1. NbSeF2 [Immm, orthorhombic]: r2SCAN+rVV10 magnetic moment 0.0 μB/atom
2. Sn4As2Se [R-3m]: r2SCAN+rVV10 volume 26 Å³/atom
3. ScSbO4 [P2/c, monoclinic]: r²SCAN calculated band gap 3.7 eV
4. Be3B2C [Pnma]: r²SCAN bulk modulus 158 GPa